Calculated properties

When A-type La2O3 (-1.5% uniaxial strain along [1-100]) is calculated with DFT (PBEsol), the lowest optical phonon at the zone centre (negative if imaginary) is 103.7 cm⁻¹. We ran PET-OMat-S (machine-learned potential) on hexagonal Pt3LaB in No. 191 and found that its lowest optical phonon at the zone centre (negative if imaginary) is 57.03 cm⁻¹. We ran PET-OMAD-S (machine-learned potential) on LiGaSe2 in R3m (+1.2% shear strain between [1-100] and [0001]) and found that its lowest optical phonon at the zone centre (negative if imaginary) is 51.27 cm⁻¹. When orthorhombic GaAlSc3N5 in No. 44 (+2.25% biaxial strain in the (010) plane, other dimensions held) is calculated with DFT (r2SCAN), the lowest optical phonon at the zone centre (negative if imaginary) is -70.28 cm⁻¹, the mean electronic relative permittivity is 8.119 and the long-wavelength refractive index (mean over directions) is 2.849. We ran DFT (PBEsol) on monoclinic Al8P3As5 in No. 6 and found that its lowest optical phonon at the zone centre (negative if imaginary) is 60.95 cm⁻¹. We ran MACE-MPA-0 (machine-learned potential) on rhombohedral EuCO3 in No. 160 and found that its lowest optical phonon at the zone centre (negative if imaginary) is 92.49 cm⁻¹. When AlGa2N3 in Cmc21 (+1.2% uniaxial strain along [010]) is calculated with DFT (PBEsol), the lowest optical phonon at the zone centre (negative if imaginary) is 151.3 cm⁻¹, the mean electronic relative permittivity is 5.353 and the long-wavelength refractive index (mean over directions) is 2.314. When hexagonal Ir2Si in No. 194 (at 10 GPa) is calculated with DFT (LDA), the lowest optical phonon at the zone centre (negative if imaginary) is -127.8 cm⁻¹. When trigonal ZnCdS2 in No. 156 (-3% biaxial strain in the (11-20) plane, other dimensions held) is calculated with PET-OMAD-S (machine-learned potential), the lowest optical phonon at the zone centre (negative if imaginary) is 41.99 cm⁻¹. We ran MACE-MPA-0 (machine-learned potential) on rhombohedral NbTaLiRbO6 in No. 160 and found that its lowest optical phonon at the zone centre (negative if imaginary) is 77.73 cm⁻¹. When monoclinic Mo2WHfN4 in No. 12 is calculated with SevenNet-l3i5 (machine-learned potential), the lowest optical phonon at the zone centre (negative if imaginary) is 37.20 cm⁻¹. We ran DFT (LDA) on trigonal SnSi3 in No. 156 (-0.8% uniaxial strain along [11-20]) and found that its lowest optical phonon at the zone centre (negative if imaginary) is 65.11 cm⁻¹. We ran rev-vdW-DF2 on tetragonal SnZnO2 in No. 129 and found that its lowest optical phonon at the zone centre (negative if imaginary) is -134.7 cm⁻¹. When hexagonal AgCaAs in No. 194 (on the lattice of CaAuAs) is calculated with DFT (PBE), the lowest optical phonon at the zone centre (negative if imaginary) is -32.43 cm⁻¹. We ran PBE+D3(BJ) on orthorhombic BaI2 in No. 62 and found that its lowest optical phonon at the zone centre (negative if imaginary) is 26.11 cm⁻¹, its mean electronic relative permittivity is 4.465 and its long-wavelength refractive index (mean over directions) is 2.113. When rhombohedral Li2GeWTe6 in No. 146 is calculated with PET-MAD-S 1.6 (machine-learned potential), the lowest optical phonon at the zone centre (negative if imaginary) is 19.39 cm⁻¹. When Si2GeSn in P-4m2 (-2.4% biaxial strain in the (001) plane) is calculated with DFT (PBE), the lowest optical phonon at the zone centre (negative if imaginary) is 77.77 cm⁻¹. When tetragonal Zn4RbAs3 in No. 123 (+1.5% biaxial strain in the (001) plane, other dimensions held) is calculated with PET-OMat-S (machine-learned potential), the lowest optical phonon at the zone centre (negative if imaginary) is 34.96 cm⁻¹. When tetragonal Hg2SeTe in No. 115 (-3% uniaxial strain along [001]) is calculated with DFT (PBE), the lowest optical phonon at the zone centre (negative if imaginary) is 18.26 cm⁻¹. We ran PET-MAD-S 1.6 (machine-learned potential) on monoclinic WVNbO8 in No. 8 and found that its lowest optical phonon at the zone centre (negative if imaginary) is -59.70 cm⁻¹. We ran PBE+D3(BJ) on tetragonal SnPbO2 in No. 99 (+2% uniaxial strain along [001], other dimensions held) and found that its lowest optical phonon at the zone centre (negative if imaginary) is 95.93 cm⁻¹. We ran PET-OMat-S (machine-learned potential) on hexagonal AlCr6SiC4 in No. 187 and found that its lowest optical phonon at the zone centre (negative if imaginary) is 69.91 cm⁻¹. We ran DFT (PBE) on hexagonal ZrN in No. 194 (-1% biaxial strain in the (0001) plane) and found that its lowest optical phonon at the zone centre (negative if imaginary) is 174.5 cm⁻¹. When monoclinic AlGa2In3P6 in No. 8 is calculated with PET-OMAD-S (machine-learned potential), the lowest optical phonon at the zone centre (negative if imaginary) is 52.26 cm⁻¹.